| formula | system | method | mean formation energy per adsorbate at 16.3 per nm², against BH₃(g) and H₂(g) [eV] | mean formation energy per adsorbate at 21.5 per nm², against BH₃(g) and H₂(g) [eV] | mean formation energy per adsorbate at 23.2 per nm², against BH₃(g) and H₂(g) [eV] |
|---|---|---|---|---|---|
| BH overlayer on Rh(100) | 1.16 nm² cell | RPBE//rev-vdW-DF2 | -1.61 | -1.32 | -1.20 |